Calculations on silicon at the [1-10] tilt Σ3 (112) symmetric coincidence-site-lattice grain boundary in BCC Mo (1 solute atom per 0.73 nm²) with PBEsol (remark: the same calculation in r2SCAN missed its lab check) yield an impurity segregation energy from substitutional solution in bulk molybdenum, energetically most favourable site (negative if bound) of -0.15 eV.

With LAK ΔSCF on r2SCAN geometries, we obtain for an O atom (of a hydroxyl; neighbours Ga at 1.87 Å (which has 4 O), Zn at 2.01 Å (5 O); H at 0.968 Å; 0.97 Å from the defect) at interstitial H (charge -1; as a hydroxyl; nearest metals Ga at 2.4 Å, Zn at 2.5 Å, Ga at 2.6 Å, Zn at 2.6 Å and Zn at 3.0 Å) in amorphous InGaZnO4 of low density (5.24 g/cm³) (remark: a learned potential made the glass; metals trap two of the electrons, and in HSE06 such forms are almost never as stable as charge +1; includes a lasting rearrangement of the glass; without the cell's charged background, about 0.2 eV higher per unit of positive charge) an O 1s core-level binding energy shift relative to the O average in the defect-free film of 1.10 eV.

Calculations on the reaction O-H* + HfCl4 → O-HfCl3* + HCl on TiN(111), with a full layer of O in the places of the next N, and H on one O in three (0.93 nm² cell, gas at 10 Pa) with transition-state theory on rev-vdW-DF2//r2SCAN+rVV10 (remark: this method missed its lab check on sticking probabilities; a higher saddle may lie on the way; other bonds change too) yield a log kb (base 10, backward reaction, s⁻¹) at 250 °C of 6.4 and a log10 of the reactive sticking probability at 250 °C of 0.0.

With r2SCAN, we obtain for an In atom (bonded to 5 O; 3.14 Å from the defect) at an O vacancy holding one H (charge +1; as H on metal; the missing O was bonded to 2 In and 1 Ga; nearest metals In at 1.9 Å, In at 2.1 Å, Ga at 2.6 Å, Ga at 3.1 Å and Ga at 3.3 Å) in amorphous In-Ga mixed oxide with a molar In-to-Ga ratio of 2:1 (remark: not checked against measurements; a learned potential made the glass; without the cell's charged background, about 0.2 eV higher per unit of positive charge; with the core hole its sign may differ) an initial-state In 1s core-level binding energy shift relative to the In average in the defect-free film of -0.30 eV and an initial-state In 1s core-level binding energy shift relative to the same atom in the defect-free structure of -0.04 eV.

Calculations on a surface Ru atom (bonded to H and 9 Ru, and to Si of the adsorbate; 0.1 Å above the adsorbate-free surface's top heavy atom; one of 2 alike) beside reacted SiH3(NEt2) (split into C4H10NSi (on Ru) and 3 × H (on Ru)) on uncovered (0001) face of ruthenium (surface coverage 0.99 nm⁻²) with r2SCAN+rVV10 (remark: other products may be lower) yield a d(Ru–H) of 1.81 Å, a Ru-Ru bond length (min) of 2.63 Å, a Ru-Ru bond length (max) of 2.77 Å and a Ru–Si bond length to the adsorbate of 2.34 Å.

Calculations on the SiF_ads → F_ads + Si_ads step on the Si-terminated TaSi2(10-12) surface with r2SCAN+rVV10//rev-vdW-DF2 (remark: the same calculation in rev-vdW-DF2 missed its lab check; the surface itself rearranges; the barrier may be too low, as DFT didn't follow the whole path; a much lower path may exist) yield an energy barrier for the surface reaction from the adsorbed initial state of 1.46 eV.

Calculations on Ir(EtCp)(cod) adsorbed on Si-terminated IrSi(011) (axes b < a < c) (cod: 1,5-cyclooctadiene) with detailed balance with unit sticking on r2SCAN+rVV10//rev-vdW-DF2 (remark: the same calculation in rev-vdW-DF2 missed its lab check on binding energies) yield a log10(k_des/s⁻¹) at 200 °C of 1.9, a log10(k_des/s⁻¹) at 300 °C of 4.7 and a log10(k_des/s⁻¹) at 400 °C of 6.7.

With r2SCAN, we obtain for the 12 O atoms (those within 4 Å of the defect) at interstitial H (charge -1; as H on metal; nearest metals In at 1.8 Å, In at 2.2 Å, In at 2.8 Å, In at 3.4 Å and In at 3.5 Å) in amorphous In2O3 (remark: not checked against measurements; a learned potential made the glass; usually not the lowest form at this charge; without the cell's charged background, about 0.2 eV higher per unit of positive charge) a mean initial-state ΔEB(O 1s) relative to the same atoms with no defect of -0.07 eV.